First-principles data

Task: estimate the rev-vdW-DF2 result for the reaction NHNH* → 2 NH* on Ir(111) (remark: this method missed its lab check).
Answer: activation barrier relative to the adsorbed reactant 1.05 eV and apparent activation energy relative to the gas-phase reactant -1.10 eV

Q: What does r²SCAN give for interstitial Na in CaF2 (space group Fm-3m) (in the lowest form on its migration path) (remark: not checked against measurements)?
A: The relaxation volume in charge state +1 with the Fermi level at the valence band maximum is 8.8 Å³ and the relaxation volume in charge state +1 with the Fermi level at the conduction band minimum is 19.5 Å³.

Q: What does r2SCAN on HSE06 geometries give for the nitrogen–aluminum complex (N_O–Al_Si) in alpha-quartz silicon dioxide (charge 0, spin 1, about C1 symmetry, nucleus: O with 1 Si at 1.59 Å and 1 Al at 1.70 Å, 2.71 Å from the atom with the most spin)?
A: The nuclear quadrupole coupling constant of ¹⁷O is -3.07 MHz and the net spin within the atom's Voronoi cell is 0.066 electrons.

Q: What does rev-vdW-DF2 give for Al(CH3)I2(ads) → AlI2(ads) + CH3(ads) on mixed-terminated (Al/Sc) Al3Sc(111)?
A: The Al-C separation at the saddle point for the dissociating bond is 2.50 Å, the magnitude of the TS imaginary frequency with the slab atoms held fixed is 162 cm^-1, the net Bader charge of the adsorbate at the transition state is -1.29 e and the ΔE_ZPE‡ for the forward reaction is -0.03 eV.

Task: estimate the r²SCAN result for a Zn atom (bonded to 4 O; 3.89 Å from the defect) at an O vacancy holding two H (charge 0; as two H on metals; the missing O was bonded to 1 In, 1 Ga and 2 Zn; nearest metals Ga at 1.8 Å, Zn at 2.0 Å, In at 2.2 Å, Zn at 2.3 Å and In at 3.6 Å) in amorphous InGaZnO4 (cooled at 270 K/ps) (remark: not checked against measurements; a learned potential made the glass; with the core hole its sign may differ).
Answer: Zn 1s BE shift (initial state only) vs. mean Zn BE of the defect-free film 0.26 eV and defect-induced initial-state shift in the Zn 1s binding energy of the same atom 0.24 eV

Task: estimate the RPBE//rev-vdW-DF2 result for the reaction Si2* → 2 Si* on Si-terminated tetragonal WSi2(112) (remark: the surface itself rearranges; the saddle has no imaginary mode on a rigid slab).
Answer: activation barrier relative to the adsorbed reactant 0.25 eV

Task: estimate the PBEsol ΔSCF on r2SCAN+rVV10 geometries result for an O atom (bonded to H and C; donating an H bond to O) of intact adsorbed hexafluoroacetylacetone (enol) on clean CoSi2(111) with the surface stacking sequence Si/Co/Si (at a coverage of 0.91/nm²) (remark: not checked against measurements).
Answer: core-level O 1s binding-energy shift (relative to O bonded to H and C in gaseous Hhfac, after adding the adsorbate-free surface's work function) -3.00 eV

Task: estimate the r2SCAN + Boltzmann transport with a constant mean free path result for SnIrHf (space group P-62m) (crystal structure from r2SCAN) (remark: this method missed its lab check; so anisotropic that a polycrystal's value can lie far from the mean; numerically unsure, as it hardly conducts in one direction).
Answer: ordinary Hall effect (OHE) coefficient in a weak a-axis magnetic field at 295 K (negative for electrons) 20.0 ×10⁻¹⁰ m³/C, RH (ordinary, B → 0, B ∥ c, T = 295 K, negative if electron-like) 86.3 ×10⁻¹⁰ m³/C and low-field ordinary Hall constant at 295 K, averaged over field directions (positive if hole-like) 42.1 ×10⁻¹⁰ m³/C

Task: estimate the HSE06 on r2SCAN+rVV10 geometries result for the 8-formula-unit SrTiO3 perovskite supercell with 2 Y substituted for Sr and 2 Al for Ti (single SQS, relaxed to zero stress) (remark: not checked against measurements).
Answer: ΔEf w.r.t. 0.75 SrTiO3 + 0.25 YAlO3 (both perovskite) 171.7 meV per formula unit

Q: What does detailed balance with unit sticking on rev-vdW-DF2 give for SiI3N(C(CH3)(NCH(CH3)2))(CH(CH3)2) adsorbed on Ni-terminated δ-Ni2Si(100) (axes b < a < c) (remark: this method missed its lab check on binding energies; a lower, chelated state may have been missed)?
A: The log₁₀ of the desorption rate coefficient in s⁻¹ at 200 °C is -0.2, the log₁₀ of the desorption rate coefficient in s⁻¹ at 300 °C is 3.3 and the log₁₀ of the desorption rate coefficient in s⁻¹ at 400 °C is 5.8.

Task: estimate the transition-state theory on PBEsol result for a single Mo adatom on one layer of pseudomorphic Co on Cu(100) (remark: not checked against measurements; the adatom is metastable, as it's lower once it enters or rearranges the surface; the added element's arrangement is assumed).
Answer: Γ_hop per path in the easiest direction at 25 °C 0.0015 s⁻¹, Γ_hop per path in the easiest direction at 100 °C 1.7 s⁻¹, Γ_hop per path in the easiest direction at 250 °C 4800 s⁻¹ and Γ_hop per path in the easiest direction at 400 °C 400000 s⁻¹

Task: estimate the r2SCAN ΔSCF result for an arsenic vacancy (V_As) in ZB gallium(III) arsenide (charge -1, atom: Ga with 4 As at 2.44 to 2.47 Å, 4.8 Å from the defect) (remark: such values missed their lab check, which had only other elements; one k-point can split like atoms by about 0.3 eV).
Answer: Ga 2p XPS chemical shift relative to the defect-free host -0.31 eV, initial-state component of the gallium 2p XPS chemical shift, referenced to the defect-free host -0.29 eV and core-hole screening component of the gallium 2p XPS chemical shift vs. the defect-free crystal -0.02 eV